When tetragonal Al₂Co₅FeV₄ (I4/mmm) is calculated with GGA-PBEsol, the ΔEf is -0.30 eV atom⁻¹.
We ran PET-OMat-S (machine-learned potential) on tetragonal Mo₇Al (P4/mmm) and found that its ΔEf is 0.00 eV atom⁻¹.
When AuSnSb (F-43m) is calculated with rSCAN, the ΔEf is 0.04 eV atom⁻¹.
When CaSnO3 (Cmcm) is calculated with r²SCAN, the ΔEf is -2.50 eV atom⁻¹.
We ran r2SCAN+D3(BJ)-ATM on hexagonal VTi₂C₂Si (P-6m2) and found that its ΔEf is -0.87 eV atom⁻¹.
In experiments on Hf2Si (I4/mcm), the formation enthalpy is -190 kJ/mol, or -0.65 eV/atom (298 K). When hexagonal Hf₂Si (P6₃/mmc) is calculated with LDA, the ΔEf is -0.55 eV atom⁻¹.
We ran HSE on YAgCuIn (F-43m) (remark: doubtful: it includes the strain energy of another functional's geometry) and found that its ΔEf is -0.41 eV atom⁻¹.
When V3MoSi2Ge2 (Pmm2) is calculated with GGA-PBEsol, the ΔEf is -0.27 eV atom⁻¹.